Calculations on a 4-atom Ti cluster on bare TiN(111), ending in Ti (lowest-energy isomer identified, without surface reaction) with r2SCAN+rVV10 (remark: this method missed its lab check; the slab's magnetism may be an artefact) yield a binding energy per atom against isolated adatoms (positive if bound) of 0.17 eV, an energy to detach one atom as an isolated adatom of 0.35 eV, an energy per atom relative to the bulk metal of 0.29 eV, a binding energy per atom against free atoms (positive if bound) of 4.58 eV and an energy to split into adsorbed clusters of 2 and 2 atoms of 1.00 eV.